Computed values

Within DFT (r2SCAN), He bound to the C vacancy in C1 Ta1 (space group Fm-3m) (He coordinated by 3 Ta and 3 C) (remark: not checked against measurements) is found to have an interstitial He–vacancy binding energy without zero-point correction (positive = attractive) of 2.04 eV and an E_bind(He_i–vacancy) incl. ZPE (attraction positive) of 2.10 eV.
He bound to the W vacancy in Si2 W1 (space group I4/mmm) (He coordinated by 10 Si and 4 W) was studied in RPBE on rescaled r2SCAN geometries (remark: not checked against measurements), where its interstitial He–vacancy binding energy without zero-point correction (positive = attractive) equals 4.21 eV and its He–vacancy binding energy (relative to interstitial He, positive for attraction, with r2SCAN ZPE correction) equals 4.25 eV.
Within r2SCAN+rVV10 on rescaled r2SCAN geometries, He bound to the V vacancy in Si2 V1 (space group P6222) (He coordinated by 10 Si and 4 V) (remark: not checked against measurements) is found to have an interstitial He–vacancy binding energy without zero-point correction (positive = attractive) of 3.79 eV and a He–vacancy binding energy (relative to interstitial He, positive for attraction, with r2SCAN ZPE correction) of 3.80 eV.
He bound to the Al vacancy in Al1 Co1 (space group Pm-3m) (He coordinated by 8 Co and 6 Al) was studied in PBEsol on rescaled r2SCAN geometries (remark: not checked against measurements; run without spin, though r2SCAN would give the crystal moments), where its interstitial He–vacancy binding energy without zero-point correction (positive = attractive) equals 3.41 eV and its He–vacancy binding energy (relative to interstitial He, positive for attraction, with r2SCAN ZPE correction) equals 3.42 eV.